We ran r²SCAN on SrBeO2 (P3121) and found that its shear modulus G is 70 GPa and its Young's modulus is 179 GPa. We ran r²SCAN on Nb6BiSb (Pm-3) and found that its shear modulus G is 80 GPa and its Young's modulus is 208 GPa.